formula	space group	case	method	remark	ionization potential [eV]
CdSnPSb	R3m	(11-20)-oriented surface, film thickness 4.4 Å	PBE	-	5.08
Pt4SeS7	-	sheet	PBE	doubtful	6.32